Calculated properties

At the HSE06 on r²SCAN geometries level, O-doped cubic BN (F-43m) with 3.12% of the N sites substituted (2.7×10²¹ cm⁻³) (non-SOC calculation, ordered array of neutral impurities, host at its undoped r2SCAN lattice constants) (remark: not checked against measurements) shows a free electrons per dopant of 1 and a calculated band gap of the pristine host of 5.785 eV.

At the LAK on r²SCAN geometries level, an O atom (bonded to 2 In and 1 Zn; to 2 In and 2 Zn without the defect; 2.54 Å from the defect) at an O vacancy holding one H (charge +1; as H on metal; the missing O was bonded to 3 In and 1 Zn; nearest metals Zn at 2.0 Å, In at 2.1 Å, In at 2.2 Å, In at 2.8 Å and In at 3.5 Å) in indium zinc oxide (amorphous, 2 In per 1 Zn) (remark: such values missed their lab check; a learned potential made the glass) shows a C_Q (e²qQ/h) of ¹⁷O of 4.55 MHz.

According to HISS, a substitutional N impurity at the O site (NO) in ZrSiO4 (I41/amd, tetragonal) (total magnetic moment 2 μB for q = +3 and 1 μB for q = +2, metastable configuration at q = +2) (remark: one charge is never the lowest (negative U); the same atoms are lower as another defect; such barriers missed their lab check, and real ones can be far lower) has an Eb (Marcus), electron capture, q = +3 of 1.34 eV, a classical barrier for hole capture at charge state +2 (configuration-coordinate diagram) of 0.06 eV and a Marcus barrier for hole capture in charge state +2 of 0.02 eV.

According to PBEsol on HSE06 geometries, an O–Nb defect pair (O_i–Nb_Hf) in m-HfO2 (charge -2, spin 1/2, about C1 symmetry, nucleus: O with 2 Hf at 2.02 to 2.10 Å and 1 Nb at 2.05 Å, 2.05 Å from the atom with the most spin) has an isotropic ¹⁷O hyperfine constant A_iso of 4.03 MHz, an anisotropic ¹⁷O hyperfine coupling constant b (A∥ = a + 2b) of -4.02 MHz, a ¹⁷O quadrupolar coupling constant CQ of -1.60 MHz and a local spin population from Voronoi analysis of 0.041 electrons.

At the r²SCAN on r²SCAN+rVV10 geometries level, a C atom (in C3H7O; bonded to 3 H and C; C-C 1.52 Å) of reacted iPrOH (split into C3H7O (on Ga) and H (on N)) on clean GaN(10-10) slab (at a coverage of 1.01/nm²) (remark: other products may be lower) shows a Q_Bader of C (ground state) of 0.05 e, a Bader atomic charge q(C) in the core-hole final state, hole charge counted of -1.09 e and a Bader electrons gained by the adsorbate upon core-hole creation (overestimates the charge transfer) of 0.14.

According to PBE0-D3(BJ)/SMD//B3LYP-D4 with 12 explicit outer waters, the dissociation of aqueous [Zr(C6H6O7)(H2O)5]²⁺ into [Zr(C6H5O7)(H2O)5]⁺ and H⁺ (ligand, in any protonation state: citrate) (remark: the same calculation in ωB97M-V/SMD missed its lab check; the method's mean absolute error on like measurements is 2.2 log units) has an acidity constant pK_a at 25 °C of -1.4.

According to optB88-vdW//rev-vdW-DF2, the reaction Rh(EtCp)* + O* → Rh* + cyclo[C(CH2CH3)CH(O)CHCHCH]* on Rh(100) (remark: the same calculation in rev-vdW-DF2 missed its lab check; the saddle is only one stage's, and another may be higher; DFT didn't follow the whole path) has an activation energy Ea (reference: reactants adsorbed separately) of 1.79 eV.

According to hybrid DFT (HSE06), a Te–Se defect pair (TeSi–SeSi) in diamond cubic Si (charge +1, spin 1/2, about C3v symmetry, nucleus: Si with 4 Si at 2.36 Å, 5.81 Å from the atom with the most spin, mean of 6 alike) (remark: probably depends on the cell's size; sensitive to the k-mesh; the isotropic part lacks core polarization) has an isotropic ²⁹Si hyperfine parameter A_iso of -17.1 MHz and an A_dip(²⁹Si) (A∥ = A_iso + 2A_dip) of -0.45 MHz.